| Compound | Symmetry | System | Theory | Remark | Surface energy γ [J/m²] |
|---|---|---|---|---|---|
| Mg2Ni3P | P63/mmc | (10-10) surface, 12.7 Å film | PBEsol | - | 1.69 |
| Y$_3$PtZn$_3$Si$_2$ | P$\bar{6}$2m, #189 | (10$\bar{1}$0)-oriented surface, film thickness 17.6 Å | PBEsol | - | 1.54 |
| Mg$_3$PdIn | C2/m, #12 | (100)-oriented surface, film thickness 10.2 Å | SCAN+rVV10 | doubtful: it includes the strain energy of another functional's geometry | 0.88 |
| Mg2PtPd3 | Cmmm | (100) surface, 4.0 Å film | r2SCAN | - | 1.60 |
| La2PtPd2 | Immm | (010) surface, 13.3 Å film | MACE-MPA-0 (machine-learned potential) | - | 0.71 |
| ordered Mg$_{0.25}$Hg$_{0.25}$Zn$_{0.5}$Te | P3m1, #156 | (11$\bar{2}$0)-oriented surface, film thickness 4.4 Å | PET-OMat-S+D3(BJ) (machine-learned potential) | - | 0.33 |
| AgSn2Sb | R-3m | (11-20) surface, 8.4 Å film | LDA | doubtful: it includes the strain energy of another functional's geometry | 0.60 |
| Sc$_5$Ru$_4$Au | P4/mmm, #123 | (110)-oriented surface, film thickness 9.1 Å | LDA | doubtful: it includes the strain energy of another functional's geometry | 2.23 |
| LaZnSi | I4$_1$md, #109 | (110)-oriented surface, film thickness 6.0 Å | r2SCAN+SOC | doubtful: it includes the strain energy of another functional's geometry | 1.14 |
| KH2NiPO5 | Pmn21 | (100) surface, 11.0 Å film | r2SCAN | - | 0.56 |
| Ca$_2$Pt$_2$In | C2/c, #15 | (100)-oriented surface, film thickness 9.7 Å | r2SCAN | - | 1.08 |
| Ag$_5$Cu$_4$ | Fmm2, #42 | (010)-oriented surface, film thickness 11.8 Å | PET-OMat-S (machine-learned potential) | - | 0.91 |